Task: estimate the HSE06 result for the point defect Nb$_{\mathrm{Ga}}$ in CuAu-ordered GaAlAs$_2$ (P$\bar{4}$m2, No. 115) (alloy with an ordered atomic arrangement).
Answer: highest stable charge 1 e and lowest stable charge 0.00 e

Task: estimate the r2SCAN+rVV10 with HSE06 band edges result for the point defect Bi$_{\mathrm{Se}}$ in orthorhombic Sb$_2$Se$_3$ (Pnma, No. 62) (4c Wyckoff site, 3 Sb neighbors, mean distance 2.87 Å) (remark: a lower state may be missing; a further charge may be stable; this method missed its lab check).
Answer: highest stable charge 1 e

Task: estimate the DD-RSH-CAM result for the point defect Ta$_{\mathrm{Pb}}$ in rock-salt PbSe (remark: a further charge may be stable; this method missed its lab check).
Answer: highest stable charge 3 e and lowest stable charge 0.00 e

Q: What does HSE06 give for the point defect Cr$_{\mathrm{Mg}}$ in MgZnSe$_2$ (P$\bar{4}$m2, No. 115) (alloy with an ordered atomic arrangement) (remark: this method missed its lab check)?
A: The highest stable charge is 1 e and the lowest stable charge is -1 e.

Q: What does r2SCAN+rVV10 with HSE06 band edges give for the point defect Li$_{\mathrm{i}}$ in hexagonal CdS (remark: a lower state may be missing)?
A: The highest stable charge is 1 e and the lowest stable charge is 0.00 e.

Task: estimate the r2SCAN+rVV10 with HSE06 band edges result for Rh on Pb's site in galena (PbS) (Fm-3m) (remark: this method missed its lab check).
Answer: highest stable charge 1 e

Task: estimate the HSE06 result for the point defect P$_{\mathrm{Ge}}$ in Ge$_4$Se$_3$S (P$\bar{1}$, No. 2) (ordered alloy, Wyckoff 2i, site coordination 1 S + 2 Se, d$_{avg}$ = 2.53 Å) (remark: this method missed its lab check).
Answer: highest stable charge 1 e and lowest stable charge -1 e

Task: estimate the r2SCAN with HSE06 band edges result for interstitial Ag in alpha-TeO2 (P41212) (remark: a lower state may be missing; the carriers may be the host's own; a charge may not be stable).
Answer: highest stable charge 3 e

Q: What does HSE06 give for the point defect Be$_{\mathrm{Mo}}$ in 3R-MoS$_2$ (R3m, No. 160) (remark: a further charge may be stable)?
A: The highest stable charge is 0.00 e.

Q: What does DD-RSH-CAM give for Br on As's site in InAl3As4 (P-43m) (an ordered alloy)?
A: The highest stable charge is 2 e and the lowest stable charge is 0.00 e.

Q: What does r2SCAN+rVV10 with HSE06 band edges give for Co on Ge's site in cristobalite-like GeSe2 (I-42d) (remark: a further charge may be stable; this method missed its lab check)?
A: The highest stable charge is 1 e and the lowest stable charge is -2 e.

Task: estimate the DD-RSH-CAM result for the point defect Pd$_{\mathrm{Ga}}$ in Ga$_3$AlP$_4$ (P$\bar{4}$3m, No. 215) (alloy with an ordered atomic arrangement).
Answer: highest stable charge 1 e